Computed values

r2SCAN on HSE06 geometries predicts that a N-for-O substitution (N_{O}) in bixbyite indium oxide (No. 206) (charge 0, spin 1/2, about C1 symmetry, nucleus: In with 5 O at 2.14 to 2.27 Å and 1 N at 2.18 Å, 2.18 Å from the atom with the most spin) has a CQ(¹¹⁵In) of -86.0 MHz and a N↑ − N↓ in the atom's Voronoi cell of -0.006 electrons.